{"compound": "ZrSiC2", "space_group": "P3m1", "system": "Ga substituting for Si (site 2 of 2), 1 in 8", "method": "PBEsol", "calculated maximum gap around the Fermi energy [eV]": 0.902, "calculated gap between the highest occupied and lowest unoccupied levels [eV]": 0.000}
{"compound": "rhombohedral Al4HfZrC5", "space_group": "R3m", "system": "V_Al^{0} (site 1 of 4), cell size N_atoms = 33", "method": "PBE", "average outward movement of the atoms coordinating the defect site [angstrom]": 0.038, "maximum atomic displacement in the host lattice [angstrom]": 0.138}
{"compound": "rock-salt ZrN", "space_group": "Fm-3m", "method": "revPBE", "near-Fermi-level density of states (DOS, window half-width ≈ 0.4 eV) [states/eV per atom]": 0.341}
{"compound": "orthorhombic PbCaO2", "space_group": "Pmma", "system": "(100) facet, film thickness 9.8 Å", "method": "RPBE+D3", "calculated bandgap energy [eV]": 1.34}
{"compound": "monoclinic Sn4SiGe3", "space_group": "Cm", "method": "PET-OMat-S (machine-learned potential)", "ΔHf [eV atom⁻¹]": 0.08}
{"compound": "rhombohedral BiSbSeTe2", "space_group": "R3m", "system": "two-dimensional structure, number of layers: 1", "method": "PBE+D3", "remark": "doubtful", "EA [eV]": 4.41}
{"compound": "monoclinic FeTaSe4", "space_group": "Cm", "system": "two-dimensional structure, number of layers: 1", "method": "MACE-MPA-0 (machine-learned potential)", "remark": "doubtful: it includes the strain energy of another functional's geometry", "ΔHf [eV atom⁻¹]": -0.50}
{"compound": "BP", "space_group": "P63/mmc", "system": "sheet, 1 layer", "method": "LDA", "energy of cleavage [J m-2]": 0.18}
{"compound": "PdCo2", "space_group": "P63/mmc", "system": "(10-10) surface, 14.5 Å film", "method": "PBE", "near-Fermi-level density of states (DOS, window half-width ≈ 0.2 eV) [states/eV per atom]": 1.306, "spin polarization around the Fermi energy [%]": -76.28, "largest on-site spin moment [μ_B]": 2.032}
{"compound": "rhombohedral MgCdSn2O6", "space_group": "R3", "system": "Sb_Sn (site 1 of 2), 1 of 8 replaced", "method": "PBE", "remark": "doubtful: it includes the strain energy of another functional's geometry", "substitution energy [eV]": 1.64}
{"compound": "orthorhombic AlGa2PAs2", "space_group": "Imm2", "system": "(100) facet, film thickness 8.0 Å", "method": "r2SCAN", "EA [eV]": 4.05}
{"compound": "monoclinic In2GaAl2P2As3", "space_group": "Pm", "method": "PBEsol", "mean atomic volume [Å^3/atom]": 23.8}
{"compound": "monoclinic Ge3Sn2Si3", "space_group": "Cm", "method": "PBE", "average bond length from Si to its 4 closest atoms [angstrom]": 2.489, "average bond length from Sn to its 4 closest atoms [angstrom]": 2.646}
{"compound": "WRuO4", "space_group": "Cmmm", "system": "(100) surface, 10.2 Å film", "method": "r2SCAN", "near-Fermi-level density of states (DOS, window half-width ≈ 0.2 eV) [states/eV per atom]": 0.567}
{"compound": "AlCu", "space_group": "P4/mmm", "system": "(110) surface, 15.8 Å film", "method": "PBE", "near-Fermi-level density of states (DOS, window half-width ≈ 0.2 eV) [states/eV per atom]": 0.303}
{"compound": "rhombohedral CsRbO6Cl2", "space_group": "R3m", "method": "PBE+D3(BJ)", "electron effective mass m* [m0]": 1.57}